Calculated properties

When GaBNP (P6̄m2) (uniaxial [112̄0] strain of +2.4%, laterally clamped) is calculated with HSE06@PBE, the calculated band gap is 0.65 eV. When CsBSe3 (P21/c) (-1% uniaxial strain along [010]) is calculated with MACE-MPA-0+D3(BJ) (machine-learned potential), the energy relative to the unstrained cell is 0.174 meV/atom and the uniaxial stress, positive in tension is -0.194 GPa. We ran PBEsol on SiGe (I-4m2) and found that its density is 5.026 g/cm³, its lattice constant a is 4.959 Å, its lattice constant c is 2.707 Å and its mean distance from the Ge site to its 6 nearest neighbours is 2.616 Å. We ran PBE on Ba₂SrPbHf₄O₁₂ (I4/mmm) (-0.8% axial strain in the [100] direction) and found that its volume is 14.5 Å³ per atom. We ran optB88-vdW on TaW₃S₈ (Pmm2) (at p = 8 GPa) and found that its density of states within about 0.4 eV of the Fermi level is 0.212 states/eV per atom. When PtCu₄ (Immm) (+2.4% biaxial strain parallel to (001)) is calculated with PBEsol, the longest distance from Pt to its first shell of neighbours is 2.728 Å and the strain normal to the (001) plane is -2.106 %. When GaTaCl₈ (P2) is calculated with PBE (remark: doubtful: it includes the strain energy of another functional's geometry), the formation energy is -1.27 eV per atom. We ran LDA on ordered Ge₀.₅Sn₀.₅S₁.₅Se₀.₅ (P3m1) (-3% biaxial strain parallel to (0001)) and found that its volume is 20.2 Å³ per atom.